r²SCAN gives Y3Ni2Rh7 (#166) a first-neighbor distance r(Ni–Rh) of 2.50 Å, a NN Rh–Rh separation of 2.60 Å, a first-neighbor distance r(Y–Ni) of 3.01 Å and a first-neighbor distance r(Y–Rh) of 3.01 Å.
r²SCAN+rVV10 shifted to the HSE06 gap gives LiH2F3 (#62) a n(0) of 1.35, a high-frequency dielectric constant of 1.83, a n(589 nm) of 1.36, an optical anisotropy Δn in the long-wavelength limit of 0.063, an optical anisotropy Δn (589 nm) of 0.064 and an Abbe number (νd) of 140.
r²SCAN+rVV10 predicts that NaCuNpTe3 (#63) has a net magnetization of 0.00 μ_B/atom.
r²SCAN predicts that Zr2Rh2Cu2InAl (P-4m2) has an imaginary dielectric function ε2 (interband only) at 3 eV of 15 and an imaginary dielectric function ε2 (interband only) at 5 eV of 12.
r²SCAN gives ZrNb14W (#65) an E_form of 0.03 eV atom⁻¹.
r²SCAN predicts that AgMgZnF6 (#15) has a number of electrons in occupied 4d states per Ag atom of 9.3, an occupied Ag 4d band center relative to the valence band maximum of -2.21 eV, a number of electrons in occupied 3d states per Zn atom of 9.9, an occupied Zn 3d band center relative to the valence band maximum of -3.49 eV, a number of electrons in occupied 2p states per F atom of 5.8 and an occupied F 2p band center relative to the valence band maximum of -3.15 eV.
r²SCAN gives Ba2CaTc2N6 (C2/m) an energy above the convex hull of 0.0 meV/atom, a cohesion energy of 5.07 eV atom⁻¹ and a D_calc of 4.92 g/cc.
r²SCAN gives TiCoIrIn (F-43m) an electronic DOS at the Fermi energy of 0.34 per eV per atom.
r²SCAN+rVV10 predicts that C8H11N7O5 (#2) has a number of electrons in occupied 2p states per N atom of 2.9 and an occupied N 2p band center relative to the valence band maximum of -5.04 eV.
r²SCAN predicts that CaY5Au6 (#65) has an electronic DOS at the Fermi energy of 0.54 per eV per atom.
r²SCAN+rVV10 shifted to the HSE06 gap gives Ba3VS5 (#62) a refractive index at 589 nm for light polarized along a of 2.49, a refractive index n along [010] at λ = 589 nm of 2.48 and a refractive index for 589 nm light polarised parallel to the c-axis of 2.42.
r²SCAN+rVV10 predicts that Sc2OBr2 (#12) has an atomic volume of 21.6 Å³/atom.